DFT results

FeNiPt2 (space group P4/mmm, #123); DFT-PBEsol (remark: doubtful: the cell and its end members may not have kept one structure); energy of mixing from FeNi3 and FePt3 in the Pm-3m structure -44.38 meV/atom